Crystal, Method, C-I bond distance to the departing ligand in the reactant complex [Å], Summed Wiberg-Mayer bond order to the departing ligand, Relaxed force constant (1/compliance constant) of the scissile bond [N/m], Bader fragment charge of the leaving ligand before dissociation [e], ΔE_elec for dissociation into unrelaxed fragments [kJ/mol]
gas-phase reaction CI4 → CI3 + I, PBE0-D3(BJ), 2.149, 0.97, 178, 0.16, 207